CoNi$_{2}$Ga$_{6}$ [P-3m1, trigonal], Au replacing Ni, 1 in 8; HSE12s; density of states within about 0.4 eV of the Fermi level: 0.379 states/eV per atom
YScTa$_{2}$O$_{8}$ [C2, monoclinic], P replacing O (site 4 of 4), 1 in 16; r2SCAN meta-GGA; net spin moment of the cell: 0.999 μB; largest spin moment on one atom: 0.340 μB